DFT (r2SCAN) predicts that Pd$_6$Cu$_5$Sb (Cmmm) has an electrons per atom (filled shells, Sb 5p) of 3.3 and a band centre from the Fermi level (filled shells, Sb 5p) of -4.98 eV.

DFT (r2SCAN) gives Li2CdSn (Fm-3m) a states at Fermi level with spin-orbit coupling of 0.26 per eV per atom.

DFT (r2SCAN) gives CaGa$_3$Al$_4$ (P4/mmm) a quadrupole coupling size (Al) of 4.15 MHz and a highest NQR line (Al) of 1.19 MHz.

r²SCAN+rVV10 gives K$_{11}$Cd$_2$Sb$_5$ (P$\bar{1}$) a nearest neighbours (Cd–Sb) of 2.85 Å, a nearest neighbours (K–Sb) of 3.41 Å, a nearest neighbours (K–K) of 3.43 Å and a nearest neighbours (K–Cd) of 3.50 Å.

r²SCAN+U predicts that TlNiO$_3$ perovskite (P2$_1$/c) has an electrons per atom (filled shells, O 2p) of 4.9 and a band centre from the valence band top (filled shells, O 2p) of -2.99 eV.

DFT (r2SCAN) gives Hf$_3$Fe$_2$Ir (P4/mmm) an interband ε2 (0.5 eV) of 48, an interband ε2 (0.75 eV) of 31, an interband ε2 (1 eV) of 25, an interband ε2 (1.25 eV) of 21, an interband ε2 (1.5 eV) of 20 and an interband ε2 (2 eV) of 19.

DFT (r2SCAN) gives LaPd2Zn3 (P6/mmm) a mean Bader charge (La) of 1.49 e, a mean Bader charge (Pd) of -0.78 e and a mean Bader charge (Zn) of 0.02 e.

r²SCAN+rVV10 gives ZrTe$_2$ (C2/m) a states at Fermi level with spin-orbit coupling of 0.28 per eV per atom.

DFT (r2SCAN) predicts that Mn$_6$FePt (P4/mmm) has an elastic constant (C11) of 153 GPa, an elastic constant (C12) of 109 GPa, an elastic constant (C13) of 71.8 GPa, an elastic constant (C33) of 178 GPa, an elastic constant (C44) of 102 GPa and an elastic constant (C66) of 112 GPa.

r²SCAN+rVV10 gives Cs8SI3Cl3 (R-3m) an electrons per atom (filled shells, Cl 3p) of 5.8 and a band centre from the valence band top (filled shells, Cl 3p) of -2.91 eV.

DFT (r2SCAN) gives Y$_5$Mg$_2$Ni$_2$ (Cmce) a wavelength (dip in reflectance) of 410 nm and a reflectance (dip in reflectance) of 49 %.

r²SCAN+rVV10 predicts that Zn(NH$_3$)$_2$Se$_4$ (P2$_1$) has an elastic constant (C46) of 1.9 GPa.

hybrid DFT (HSE06) gives CoSO4 (F-43m) a calculated least direct gap of 4.92 eV.

DFT (r2SCAN) gives NbMnIrAl (F$\bar{4}$3m) a formation energy of -0.54 eV per atom.

DFT (r2SCAN) gives Sc$_4$NiRu$_2$ (R$\bar{3}$m) a wavelength (dip in reflectance) of 460 nm and a reflectance (dip in reflectance) of 44 %.

r²SCAN+U+rVV10 predicts that CsNaV$_2$Br$_8$ (R$\bar{3}$) has a magnetisation of 0.12 T.